r²SCAN gives monoclinic NbO5P a formation enthalpy of -2.69 eV per atom.
r²SCAN gives Al13Pd7 (space group P3m1) a formation enthalpy of -0.68 eV per atom.
r²SCAN+U gives Ta6Fe2Ba3O21 (space group C2/c) a formation enthalpy of -3.10 eV per atom.
r²SCAN+rVV10 gives Ra2P2S6 (space group R-3m) a formation enthalpy of -1.36 eV per atom.
r²SCAN gives Rh4Mg4ScLu (space group Amm2) a formation enthalpy of -0.56 eV per atom.
r²SCAN predicts that Ba2OTe (space group P4/nmm) has a formation enthalpy of -2.49 eV per atom.
r²SCAN+rVV10 gives YIrTe4 (space group Pnma) a formation enthalpy of -0.77 eV per atom.
r²SCAN gives Ta2Hf2Y3LaN10 (space group Amm2) a formation enthalpy of -1.70 eV per atom.
r²SCAN gives Al6GaFe4 (space group I4mm) (spin polarization neglected) a formation enthalpy of -0.04 eV per atom.
r²SCAN gives Pt2ReTa4 (space group P4/nmm) a formation enthalpy of -0.54 eV per atom.
HSE06 predicts that InPO4 (space group I41/amd) has a formation enthalpy of -2.07 eV per atom.
r²SCAN+rVV10 predicts that Zn4Ir8NaK3Ge8 (space group P4mm) has a formation enthalpy of -0.18 eV per atom.
r²SCAN predicts that Al6Ag2AsP3S4 (space group Pmc21) has a formation enthalpy of -0.80 eV per atom.
r²SCAN predicts that BaKHO (space group P4/nmm) has a formation enthalpy of -1.51 eV per atom.
LDA gives ZnRu (space group P4/nmm) a formation enthalpy of -0.05 eV per atom.
r²SCAN gives Hf5Pb2H4 (space group I4/mmm) a formation enthalpy of -0.30 eV per atom.
r²SCAN predicts that V4Ba7KO16TeI (space group Cm) has a formation enthalpy of -2.92 eV per atom.
When Mo5Si3 (I4/mcm) is measured, the formation enthalpy is -309.8 kJ/mol (tetragonal). r²SCAN predicts that tetragonal Mo5Si3 (space group I4/mcm) has a formation enthalpy of -0.40 eV per atom.
vdW-DF3-opt2 gives CsCu2Sb (space group C2/m) a formation enthalpy of -0.12 eV per atom.
r²SCAN+rVV10 gives AlCa3NaAs2Se2 (space group C2/c) a formation enthalpy of -1.54 eV per atom.
r²SCAN gives MnTaB (space group Pnma) a formation enthalpy of -0.54 eV per atom.
r²SCAN gives NaMgAlB26C6N20 (space group P3) a formation enthalpy of -0.98 eV per atom.
r²SCAN gives TaSiP (space group P4/nmm) a formation enthalpy of -0.66 eV per atom.
GGA-PBEsol predicts that Ti29S30 (space group Cm) has a formation enthalpy of -1.62 eV per atom.